## PoTeSe (space group R3m)
r²SCAN+rVV10 results
calculated smallest direct bandgap minus fundamental bandgap of an isolated layer: 0.18 eV
depth of the highest occupied state below the vacuum level in an isolated layer: 6.01 eV
ΔE_vac across an isolated layer: 0.56 eV
calculated bandgap difference ΔEg (isolated layer minus bulk crystal): 0.45 eV
isolated-layer net areal moment density m/A: 0 μB per nm²

## NaNbOBr4 (space group C2)
rev-vdW-DF2 results
calculated smallest direct bandgap minus fundamental bandgap of an isolated layer: 0.00 eV
depth of the highest occupied state below the vacuum level in an isolated layer: 7.19 eV
ΔE_vac across an isolated layer: 0.00 eV
calculated bandgap difference ΔEg (isolated layer minus bulk crystal): 0.13 eV
isolated-layer net areal moment density m/A: 0 μB per nm²

## AlSBr (space group P3m1)
r²SCAN+rVV10 results
calculated smallest direct bandgap minus fundamental bandgap of an isolated layer: 0.29 eV
depth of the highest occupied state below the vacuum level in an isolated layer: 6.28 eV
ΔE_vac across an isolated layer: 0.95 eV
calculated bandgap difference ΔEg (isolated layer minus bulk crystal): -0.07 eV
isolated-layer net areal moment density m/A: 0 μB per nm²

## Bi2CaS4 (space group R-3m)
r²SCAN+rVV10 results
calculated smallest direct bandgap minus fundamental bandgap of an isolated layer: 0.27 eV
depth of the highest occupied state below the vacuum level in an isolated layer: 6.76 eV
ΔE_vac across an isolated layer: 0.00 eV
calculated bandgap difference ΔEg (isolated layer minus bulk crystal): 0.46 eV
isolated-layer net areal moment density m/A: 0 μB per nm²

## SnPb2IF5 (space group P4mm)
optB86b-vdW results
calculated smallest direct bandgap minus fundamental bandgap of an isolated layer: 0.38 eV
depth of the highest occupied state below the vacuum level in an isolated layer: 6.09 eV
ΔE_vac across an isolated layer: 1.29 eV
calculated bandgap difference ΔEg (isolated layer minus bulk crystal): 0.16 eV
isolated-layer net areal moment density m/A: 0 μB per nm²

## aluminum oxyfluoride (space group Pmmn), orbitals: Al F O
r²SCAN+D4 results
calculated smallest direct bandgap minus fundamental bandgap of an isolated layer: 0.00 eV
depth of the highest occupied state below the vacuum level in an isolated layer: 8.23 eV
ΔE_vac across an isolated layer: 0.00 eV
calculated bandgap difference ΔEg (isolated layer minus bulk crystal): 0.21 eV
isolated-layer net areal moment density m/A: 0 μB per nm²

## B2Se2S (space group Cmcm)
vdW-DF3-opt2 results
calculated smallest direct bandgap minus fundamental bandgap of an isolated layer: 0.00 eV
depth of the highest occupied state below the vacuum level in an isolated layer: 6.15 eV
ΔE_vac across an isolated layer: 0.00 eV
calculated bandgap difference ΔEg (isolated layer minus bulk crystal): 1.30 eV
isolated-layer net areal moment density m/A: 0 μB per nm²

## brucite (magnesium hydroxide)
vdW-DF3-opt2 results
calculated smallest direct bandgap minus fundamental bandgap of an isolated layer: 0.00 eV
depth of the highest occupied state below the vacuum level in an isolated layer: 4.70 eV
ΔE_vac across an isolated layer: 0.00 eV
calculated bandgap difference ΔEg (isolated layer minus bulk crystal): -1.35 eV
isolated-layer net areal moment density m/A: 0 μB per nm²